{"formula": "unsupported (011) nanosheet comprising 8 cationic layers of orthorhombic Pca21-HfO2", "case": "spontaneous polarization along c, (1×2) supercell, 1 O²⁻/74 Å² shifted from the − face to the + face", "xc": "r²SCAN+rVV10", "remark": "not checked against measurements", "surface excess stress parallel to the cell edge of length 5.22 Å (positive values indicate tension) [N/m]": -0.73, "surface stress σ_s perpendicular to the 5.22 Å cell vector (negative if compressive) [N/m]": 5.65, "absolute off-diagonal component of the surface stress tensor, with one axis along the 5.22 Å cell edge [N/m]": 0.32}